Computed values

| compound | space group | case | method | remark | result | expt. |
|---|---|---|---|---|---|---|
| monoclinic Ga$_2$O$_3$ | - | gallium vacancy, at the Ga site with 4 O neighbors (average distance 1.84 Å), spin moment 2 μB in the +1 charge state and 1 μB in the 0 charge state | HSE | the same atoms are lower as another defect; one charge is never the lowest (negative U) | transition level above valence band (+1/0) 1.70 eV; transition level below conduction band (+1/0) 2.51 eV | - |
| Si-I | - | boron–vacancy pair, ground-state configuration in each charge state | HSE | - | transition level above valence band (+1/0) 0.24 eV; pressure coefficient of the transition level's height above the valence band (+1/0) -37 meV/GPa; pressure coefficient of the transition level's depth below the conduction band (+1/0) 19 meV/GPa | - |
| diamond-cubic Ge | Fd-3m | Co on Ge's site, in its lowest form at each charge | r²SCAN | - | transition level above valence band (-1/-2) 0.28 eV; pressure coefficient of the transition level's height above the valence band (-1/-2) 20 meV/GPa; pressure coefficient of the transition level's depth below the conduction band (-1/-2) 27 meV/GPa | Ge (Fd-3m): defect level above the valence band = 0.25 eV (for Co, double acceptor, first ionization) |
| m-ZrO$_2$ | - | palladium substitutional on zirconium | r²SCAN with HSE06 band edges | less sure for a partly filled d or f shell; a charge may not be stable; the host's gap may be too narrow | transition level above valence band (0/-1) 2.48 eV; transition level below conduction band (0/-1) 2.72 eV; transition level above valence band (-1/-2) 2.51 eV; transition level below conduction band (-1/-2) 2.70 eV | - |
| InGaZnO$_4$ | P2/m | oxygen self-interstitial, cation-ordered cell, M = 0 μB at charge +2, M = 1 μB at charge +1 | DD-r²SCAN | - | transition level above valence band (+2/+1) 0.86 eV; transition level below conduction band (+2/+1) 3.22 eV | - |
| H-adatom defect on free-standing monolayer SnS in the puckered phase | - | - | r²SCAN+rVV10 | one charge is never the lowest in HSE06 (negative U); such values missed their lab check | transition level above valence band (+1/0) 1.14 eV; transition level below conduction band (+1/0) 0.73 eV; transition level relative to the vacuum level (+1/0) -3.81 eV; transition level above valence band (0/-1) 0.84 eV; transition level below conduction band (0/-1) 1.03 eV; transition level relative to the vacuum level (0/-1) -4.12 eV | - |
| alpha-Al$_2$O$_3$ | R$\bar{3}$c | hafnium substitutional on aluminum, ground-state configuration in each charge state | HSE | not checked against measurements | transition level above valence band (0/-1) 7.45 eV; pressure coefficient of the transition level's height above the valence band (0/-1) 36 meV/GPa; pressure coefficient of the transition level's depth below the conduction band (0/-1) 15 meV/GPa | - |
| cubic Sc$_2$O$_3$ | Ia$\bar{3}$ | oxygen vacancy, ground-state configuration in each charge state | r²SCAN | not checked against measurements | transition level above valence band (+1/0) 3.49 eV; pressure coefficient of the transition level's height above the valence band (+1/0) -3 meV/GPa; pressure coefficient of the transition level's depth below the conduction band (+1/0) 11 meV/GPa | - |
| Ni adsorbed on free-standing monolayer 1T-PtS$_2$ | - | - | HSE | the defect holds the carrier little better than the perfect sheet does; such values missed their lab check | transition level above valence band (+2/+1) -0.50 eV; transition level below conduction band (+2/+1) 3.19 eV; transition level relative to the vacuum level (+2/+1) -7.52 eV | - |
| Nb on Hf's site beside a vacancy of S in free-standing monolayer 1T-HfS2 | - | - | HSE | such values missed their lab check | transition level above valence band (+2/+1) 1.11 eV; transition level below conduction band (+2/+1) 1.08 eV; transition level relative to the vacuum level (+2/+1) -5.95 eV; transition level above valence band (+1/0) 1.60 eV; transition level below conduction band (+1/0) 0.59 eV; transition level relative to the vacuum level (+1/0) -5.46 eV | - |
| substitutional F on the Se site in freestanding 1T-ZrSe$_2$ monolayer | - | - | r²SCAN+rVV10 | a shallow level, mostly set by the cell's size; depends on the cell's size; such values missed their lab check | transition level above valence band (+1/0) 0.70 eV; transition level below conduction band (+1/0) 0.14 eV; transition level relative to the vacuum level (+1/0) -5.29 eV | - |
| wurtzite InN | P63mc | interstitial Ta | HSE06 + a hydrogenic model with r²SCAN's band mass | an unsure finite-size correction; a lower state may be missing; spin-orbit coupling matters here, and is left out; less sure for a partly filled d or f shell; the guest may have taken a host atom's site; this method missed its lab check | transition level above valence band (+5/+4) 0.55 eV; transition level below conduction band (+5/+4) 0.13 eV | - |
| O interstitial in amorphous In-Ga-Zn-O (In:Ga:Zn = 5:1:3) | - | site whose relaxed q = 0 state is a peroxy group, bonds in Å: first O to Zn 2.03, In 2.18 and In 2.65, second O to In 2.10 and 2.16 | HSE | a learned potential made the glass; not checked against measurements, and a related check on crystals missed; one site in one model | transition level above valence band (0/-2) 1.61 eV | - |
| HfZrO$_4$ | P$\bar{1}$ | phosphorus in an interstitial position, chemically ordered alloy | HSE | a lower state may be missing; an unsure finite-size correction; the host's gap may be too narrow; this method missed its lab check | transition level above valence band (+5/+3) 1.92 eV; transition level below conduction band (+5/+3) 3.53 eV | - |
| 2H-WS$_2$ | P6$_3$/mmc | iodine substitutional on sulfur | HSE | this method missed its lab check | transition level above valence band (+1/0) 1.16 eV; transition level below conduction band (+1/0) 0.43 eV | - |
| tetragonal BaTiO$_3$ | - | rhodium substitutional on titanium | r²SCAN with HSE06 band edges | the perfect host is probably unstable at 0 K; less sure for a partly filled d or f shell; the host's gap is unsure | transition level above valence band (+2/+1) 0.86 eV; transition level below conduction band (+2/+1) 2.45 eV; transition level above valence band (-1/-2) 2.97 eV; transition level below conduction band (-1/-2) 0.33 eV | - |